First-principles data

Si dangling bond back-bonded to three C atoms near the interface of SiO2 on the polar faces of 4H-SiC (model 3), 0.7 Å from the SiO2/4H-SiC(0001) Si-face interface (interface 1), on the 4H-SiC side
functional: r²SCAN
remark: one site in one model; the same calculation in HSE06 failed its lab check
ε(+1/0) − E_VBM, 4H-SiC: 1.07 eV
ε(0/-1) − E_VBM, 4H-SiC: 2.44 eV

H_i near the Al2O3/4H-SiC(0001) interface, 4.9 Å into the amorphous Al2O3 from interface 1, the Si face, (0001), of 4H-SiC against Al2O3, bonded to 1 O at charge +1, bonded to 2 Al at charge -1
functional: HISS
remark: one site in one model; one charge is only metastable; the same calculation in HSE06 missed its lab check
ε(+1/0) − E_VBM, 4H-SiC: 4.02 eV